Within DFT-HSE06, the (100) surface of Ag3Al (space group C2/m) (10.0 Å film) is found to have a DOS within ~0.2 eV of E_F of 0.240 states/eV per atom.
The (110) surface of Mg5Zn (space group P4/mmm) (8.9 Å film) was studied in DFT-PBEsol, where its DOS within ~0.2 eV of E_F equals 0.404 states/eV per atom.
The (110) facet of LaSc2Al3 (space group #123) (4.9 Å slab) was studied in DFT (LDA), where its DOS within ~0.2 eV of E_F equals 0.805 states/eV per atom.
Within WC, MoCoNi2 (space group #139) is found to have a DOS within ~0.2 eV of E_F of 1.015 states/eV per atom and an average Fermi velocity of 2.407 10⁵ m/s.
The (101) facet of NiSi (space group #123) (10.1 Å slab) was studied in DFT-PBEsol, where its DOS within ~0.2 eV of E_F equals 0.402 states/eV per atom.
Within HISS, the (001) facet of Ti2W2C3 (space group #12) (5.1 Å slab) is found to have a DOS within ~0.2 eV of E_F of 0.350 states/eV per atom.
Within HSE12s, a thin (100)-oriented layer of CaRuCuSi2 (approximately 8 Å thick, with La on the outermost Ca sites) (remark: doubtful) is found to have a DOS within ~0.2 eV of E_F of 0.353 states/eV per atom.
The (100) facet of BaAg2Al2 (space group #129) (6.9 Å slab) was studied in HSEsol, where its DOS within ~0.2 eV of E_F equals 0.520 states/eV per atom.
The (001) facet of AuAg2Sn4 (space group #12) (16.6 Å slab) was studied in MS-PBEl, where its DOS within ~0.2 eV of E_F equals 0.402 states/eV per atom.
Within DFT-PBEsol, HfIrCoAl (space group #216) is found to have a DOS within ~0.2 eV of E_F of 0.374 states/eV per atom, an average Fermi velocity of 3.863 10⁵ m/s, a spin polarisation near the Fermi level of 51.59 %, a Hill shear modulus of 83.19 GPa, a polycrystalline Young's modulus (Hill) of 220.0 GPa and an elastic tensor component C11 of 282.7 GPa.
The (100) facet of Nb8Mn (space group #139) (9.7 Å slab) was studied in r2SCAN+rVV10, where its DOS within ~0.2 eV of E_F equals 1.038 states/eV per atom.
Within vdW-DF, Ni3GeSi (space group #187) is found to have a DOS within ~0.2 eV of E_F of 0.444 states/eV per atom.